Compound, Symmetry, Functional, Formation energy [eV/atom]
MgHf₃Mo, "P3, no. 143", r2SCAN, -0.02